{"compound": "NbAlCN(11-20) surface", "space_group": "P3m1", "system": "film thickness 4.8 Å", "method": "HSE06", "remark": "doubtful: it includes the strain energy of another functional's geometry", "surface energy σ [J/m2]": 1.62}